We ran RPBE//rev-vdW-DF2 on the elementary step SiBrI₂* + * → SiBrI* + I* on Mo₅Si₃(110) with Si termination (remark: the saddle is mainly another motion than the bond's breaking; further bonds break past the saddle) and found that its Ea from the adsorbed reactant is 0.13 eV.